Calculated properties

Within r2SCAN+SOC, Ag substituting for Au (14-fold site) in Ca3ScAu4 (P4/mmm) (1 in 16) (remark: doubtful: it includes the strain energy of another functional's geometry) is found to have an energy of substitution of 1.07 eV.

Within MACE-MPA-0 (machine-learned potential), an Au-for-Pt substitution (14-fold site) in Mg₄Pt₃ (R-3m) (1/12 substitution) is found to have an energy of substitution of 0.45 eV.

Cu substituting for Zn (8-fold site) in Ca5Zn3 (Fmmm) (1 in 12) was studied in DFT (LDA) (remark: doubtful: it includes the strain energy of another functional's geometry), where its energy of substitution equals 0.46 eV.

A Sb-for-Si substitution in BaUSi₂O₈ (Cmcm) (1/4 substitution) was studied in MACE-MPA-0 (machine-learned potential), where its energy of substitution equals 5.88 eV.

A Hf-for-Ti substitution in Heusler TiPd₂Al (1/8 substitution) was studied in SevenNet-l3i5 (machine-learned potential), where its energy of substitution equals -0.27 eV.

A Zr-for-Mo substitution in MoAl₅ (P6₃22) (1/8 substitution) was studied in DFT-r2SCAN (remark: doubtful), where its energy of substitution equals 0.46 eV.

Pt substituting for Ir (site 2 of 2) in Mg3IrO6 (R-3) (1 in 4) was studied in PET-OMat-S (machine-learned potential) (remark: not the ground state), where its energy of substitution equals 1.30 eV.

Within mBEEF, Cl substituting for S in WMoSSe3 (Pmm2) (1 in 8) (remark: doubtful: it includes the strain energy of another functional's geometry) is found to have an energy of substitution of 1.22 eV.

Within PET-OMAD-S+D3(BJ) (machine-learned potential), a Sb-for-Ca substitution in CaTeO₄ (P2/c) (1/8 substitution) is found to have an energy of substitution of 4.42 eV.

Within HSE06+D3(BJ), a Si-for-Ge substitution in GeS₂ (P4₂/nmc) (1/8 substitution) is found to have an energy of substitution of -0.95 eV.

Within DFT-HSE06, Zn substituting for Al in PtPdAl (Pnma) (1 in 8) is found to have an energy of substitution of 1.29 eV.

Within DFT-HSE06, Zn substituting for Al (next to 3 Al, 8 Ru and 3 Ti) in Ti2Ru4PtAl3 (Cm) (1 in 9) is found to have an energy of substitution of 2.10 eV.

Ir substituting for Co in FeCoPd6 (P4/mmm) (1 in 4) was studied in PET-OMat-S (machine-learned potential), where its energy of substitution equals 0.47 eV.

A Pb-for-Sc substitution (site 2 of 3) in Sc₅GaN₆ (C2/m) (1/15 substitution) was studied in DFT (LDA) (remark: doubtful: it includes the strain energy of another functional's geometry), where its energy of substitution equals 7.31 eV.

Within DFT-PBEsol, a Na-for-Ca substitution in Ca₃AuSn₃Ge₂ (P31m) (1/9 substitution) is found to have an energy of substitution of 1.23 eV.

Within r2SCAN+SOC, Pb substituting for Sb in LaNiSb (P63/mmc) (1 in 8) is found to have an energy of substitution of 1.47 eV.

Sn substituting for Mg (next to 4 Mg and 12 Zn) in Mg3TiZn8 (P3m1) (1 in 9) was studied in DFT-r2SCAN, where its energy of substitution equals 0.79 eV.

Within DFT-PBEsol, a Cl-for-Al substitution in Al₆Ge₅ (R-3c) (1/24 substitution) is found to have an energy of substitution of 0.22 eV.

A Rh substitutional in fcc Au (1/27 substitution) was studied in DFT-PBEsol (remark: doubtful), where its energy of substitution equals 0.35 eV.

Within GAM, a Mn-for-Ni substitution in HfZrNi₂Ge₄ (P4mm) (1/8 substitution) is found to have an energy of substitution of 1.13 eV.

A Hg-for-In substitution (site 1 of 3) in Sr₂In₃ (C2/m) (1/18 substitution) was studied in DFT-PBEsol, where its energy of substitution equals 0.06 eV.

A Mg-for-Sc substitution (11-fold site) in Sc₄Pt₂Zn (R-3m) (1/16 substitution) was studied in BEEF-vdW, where its energy of substitution equals 0.07 eV.

A N-for-S substitution (site 2 of 6) in Mo₃SnS₆Se₂ (P3m1) (1/18 substitution) was studied in r2SCAN+rVV10, where its energy of substitution equals 2.21 eV.

A Pt-for-Nb substitution (site 2 of 2) in NbSe₂ (P6₃/mmc) (1/16 substitution) was studied in r2SCAN+SOC (remark: doubtful: it includes the strain energy of another functional's geometry), where its energy of substitution equals 2.37 eV.